Simulation summary

When an O vacancy in amorphous In-Al-Zn oxide (In:Al:Zn = 3:1:2) (Fermi level at the conduction band minimum, against ½O2) is calculated with DFT (r2SCAN) (remark: a learned potential made the glass; not checked against measurements), the site-to-site standard deviation of the formation energy in charge state +2 is 0.67 eV.